1. B1 HfN: DFT (r2SCAN) calculated density 13.93 g cm⁻³, mean separation ⟨d⟩ between hafnium and its 6 closest neighbors 2.256 Å [experiment: density = 13.84 g/cm³ (cubic, theoretical)]
2. L12 ScIr3 in Pm-3m, (111) surface, 4.5 Å film: DFT (r2SCAN) density of states within about 0.2 eV of the Fermi energy 0.968 states/eV per atom
3. Mo3B2 in P4/mbm, neutral V_B center, periodic cell with 30 atoms: DFT-PBE maximum host-atom displacement Δr_max 0.047 Å
4. VTaC2 in P4/mmm, (1 1 0) facet, t_film = 10.8 Å: DFT-PBE surface energy γ 1.42 J/m²
5. GaAl4As3Sb2 in R3m, (11-20) surface, 6.2 Å film: hybrid DFT (HSE06) calculated E_gap 0.78 eV
6. BiGaO3 in R32: DFT-PBE electron band mass 0.45 m0
7. PdNiInSb in Pmn21, (100) surface, 7.3 Å film: DFT (LDA) WF 4.74 eV
8. GaAl3PAs3 in Cm, (0 1 0) facet, t_film = 6.0 Å: DFT-PBE E_vac − E_VBM 5.36 eV
9. CaPbF4 in P2_1/m, (0 1 0) facet, t_film = 7.5 Å: DFT-PBEsol conduction band minimum below the vacuum level 1.95 eV
10. InGaNAs in P3m1: DFT-PBE density of states within about 0.4 eV of the Fermi energy 0.083 states/eV per atom
11. α-CsSnI3 in Pm-3m: optB88-vdW calculated E_gap 0.61 eV
12. InGa5Te6 in Cm: r2SCAN+D3(BJ) enthalpy of formation -0.41 eV per atom
13. NbAs2 in C2/m: SevenNet-l3i5 (machine-learned potential) enthalpy of formation -0.54 eV per atom
14. NiAuCu2In2 in P3m1: DFT-PBEsol volume 15.0 Å³/atom
15. NaPb in P4/mmm, (110) surface, 11.9 Å film: DFT (r2SCAN) (remark: doubtful: it includes the strain energy of another functional's geometry) surface energy γ 0.30 J/m²
16. Pt2CdZn in P4/mmm, (1 1 0) facet, t_film = 8.2 Å: DFT (r2SCAN) density of states within about 0.2 eV of the Fermi energy 0.323 states/eV per atom
17. TaMoS4 in P-6m2, As_S center (next to 3 Mo), sublattice concentration 1/16: PBE+D3(BJ) cell parameter a 3.240 Å, length of lattice vector c 11.88 Å, average of the 3 shortest interatomic distances from the doping site 2.549 Å, ΔV_atom/V_atom -0.219 %
18. Sn2PbGeSi8 in Cm: DFT-PBEsol enthalpy of formation 0.18 eV per atom
19. zinc-blende SnC in F-43m: DFT-PBEsol volume 15.9 Å³/atom
20. CdI2-type FeI2: DFT (LDA) net magnetization 1.33 μ_B/atom
21. Ti2CrN3 in P-3m1, (10-10) facet, t_film = 10.3 Å: DFT (LDA) (remark: doubtful: it includes the strain energy of another functional's geometry) surface energy γ 3.14 J/m²
22. eskolaite (Cr2O3), neutral O_i center, periodic cell with 40 atoms: rSCAN M_tot per cell 0.000 Bohr magnetons, highest spin moment of any atom 2.748 Bohr magnetons
23. InAlSO2 in P1: r2SCAN+D3(BJ) (remark: doubtful: the cell and its end members may not have kept one structure) formation energy referenced to the R32 phases of InAlO3 and InAlS3 59.59 meV per atom
24. 2H-GaP, (11-20) facet, t_film = 7.8 Å: SevenNet-l3i5 (machine-learned potential) surface energy γ 0.63 J/m² [experiment: GaP (F-43m): surface energy = 2 J/m² (single crystal, (111) face, indentation bend fracture)]
25. GeSiO4 in P2_1/c, (0 0 1) facet, t_film = 9.3 Å: PBE0@PBE conduction band minimum below the vacuum level 3.66 eV
26. TaMoSe4 in Cm, two-dimensional structure, N = 4 layers: PBE+D3(BJ) energy of cleavage 0.65 J/m²
27. InAlO3 in C2/m, (0 0 1) facet, t_film = 11.7 Å: PBE+D3(BJ) conduction band minimum below the vacuum level 5.64 eV
28. GeSi2 in P3m1, neutral V_Ge center (site 2 of 2), Ge-rich limit, 24-atom supercell: DFT (LDA) (remark: doubtful: it includes the strain energy of another functional's geometry) energy of formation 2.62 eV
29. TaWSe4 in Pmmn, two-dimensional structure, layer number N = 1: PBE+D3(BJ) energy of cleavage 0.61 J/m²
30. SnGe in P-6m2, (0001) facet, 21.6 Å film with H-terminated surfaces: DFT-PBE density of states within about 0.2 eV of the Fermi energy 0.032 states/eV per atom, surface energy γ relative to the bulk crystal and gas-phase H2 0.402 J/m²
31. In6AlPAs6 in P1: DFT (r2SCAN) cell parameter a 4.248 Å, cell parameter along the b axis 7.364 Å, length of lattice vector c 12.76 Å
32. γ-LiAlO2, Sn_Al center, sublattice concentration 1/8: DFT (r2SCAN) energy of substitution 6.54 eV